α-cristobalite SiO2(101) surface with 4.9 single silanol groups per nm², band of the bend of OH bonded to Ga (one mode per cell) at the reacting site after the step Ga-O-H* + HfCl4 → Ga-O-HfCl3* + HCl (earlier: GaMe3 binds at O-H and loses Me as CH4, then H2O replaces the grafted group's Me with OH, releasing CH4 (twice)), simulation cell of 1.6 nm² / PBEsol (remark: not checked against measurements; another conformer than in r2SCAN+rVV10; the product may have lower forms; rough, from few k-points) / infrared intensity (per cell, summed over both in-plane directions): 260 km/mol